Calculated properties

Co3ZrSc2 (space group P4/mmm) | DFT (LDA) (remark: doubtful) | V/N: 14 Å³/atom
ZnPbMgSe3 (space group P63mc), 6 GPa | DFT-PBEsol | V/N: 25 Å³/atom